First-principles data

formula, symmetry, system, method, result
AlTaO4, F-43m, -, r2SCAN+D3(BJ)-ATM, lowest optical phonon at the zone centre (negative if imaginary) 37.41 cm⁻¹; mean electronic relative permittivity 2.142; long-wavelength refractive index (mean over directions) 1.464; birefringence (extraordinary less ordinary index) 0.000
MgYZnGa, F-43m, on the lattice of MgYAuGa, DFT (PBEsol), lowest optical phonon at the zone centre (negative if imaginary) 121.2 cm⁻¹; electron-phonon coupling constant λ 0.290; electrons' mean free path at 300 K 12.36 nm
3R-Lu₂CCl₂, -, at p = 1.5 GPa, r2SCAN+D3(BJ), lowest optical phonon at the zone centre (negative if imaginary) 94.68 cm⁻¹
tetragonal Sr₅Ga, "P4/mmm, #123", -, MACE-MPA-0 (machine-learned potential), lowest optical phonon at the zone centre (negative if imaginary) 36.10 cm⁻¹
cubic HfAuAl, "F-43m, #216", -, PET-MAD-S 1.6 (machine-learned potential), lowest optical phonon at the zone centre (negative if imaginary) 150.1 cm⁻¹
SrZrPd2, P4/mmm, -0.5% biaxial strain in the (001) plane, DFT (PBEsol), lowest optical phonon at the zone centre (negative if imaginary) 67.16 cm⁻¹
tetragonal HfTa₂N, "P4/nmm, #129", -, DFT (PBEsol), lowest optical phonon at the zone centre (negative if imaginary) 73.34 cm⁻¹
PbSiO4, I-4, -, DFT (PBEsol), lowest optical phonon at the zone centre (negative if imaginary) 117.9 cm⁻¹